First-principles data

At the DFT (PBEsol) level, substitutional Ga on the Si site (5-fold site) in IrThSi3 (space group I4mm) (doped with 6.67% gallium, biaxially strained by -2% in the ordered crystal's own (001) plane) shows a mean density of states in a window of roughly ±0.4 eV centred on EF of 0.398 states/eV per atom.

According to r2SCAN+rVV10, a nanosheet of CuTlS (space group P4/nmm) (1 layer thick) has an electron affinity χ of 2.46 eV.

At the r2SCAN meta-GGA level, the (001) surface of CaV2O6 (space group C2/c) (5.6 Å film) shows a VBM depth below vacuum of 8.61 eV.

According to OFR2, CdMg15Ge8O32 (space group R-3m) has a calculated maximum gap around the Fermi energy of 2.942 eV and a calculated gap between the highest occupied and lowest unoccupied levels of 2.942 eV.

At the DFT-LDA level, the Cr5Mo4 (110) surface (space group I4/mmm) (film thickness 12.6 Å) (remark: doubtful: it includes the strain energy of another functional's geometry) shows a surface formation energy of 3.20 J m-2.

At the HISS level, the Al4CoIr5 (110) surface (space group P4/mmm) (film thickness 6.3 Å) (remark: doubtful: it includes the strain energy of another functional's geometry) shows a surface formation energy of 2.72 J m-2.

At the DFT (PBEsol) level, the FeMnTa2 (110) surface (space group Fm-3m) (film thickness 6.4 Å) shows a magnetization M of 0.20 μ_B/atom.

According to r2SCAN+rVV10+SOC, Pd5Ti3 (space group P4/mmm) has a mean density of states in a window of roughly ±0.4 eV centred on EF of 0.696 states/eV per atom.

According to r2SCAN meta-GGA, a nanosheet of CuNiS4 (space group C2/c) (1 layer thick) (remark: doubtful: it includes the strain energy of another functional's geometry) has an enthalpy of formation of -0.19 eV per atom.

According to r2SCAN+D3(BJ), a sheet of WMoS3Te (space group Cm) (1 layer) has a mean nearest-neighbour distance of 2.453 Å, a vertical height h between the lowest and highest atoms of 3.495 Å, a cell length a of 3.256 Å and a b lattice parameter of 5.615 Å.

At the HSE06 hybrid DFT level, a neutral Si vacancy (site 2 of 5) in ordered MoGe0.75Si1.25 (space group P4mm) (48-atom cell, μi = μi(pure element)) (remark: doubtful: it includes the strain energy of another functional's geometry) shows an energy of formation of 2.87 eV.

According to HSE06 hybrid DFT, the Cd3S2Te (10-10) surface (space group P63mc) (film thickness 11.1 Å) has a VBM depth below vacuum of 5.58 eV.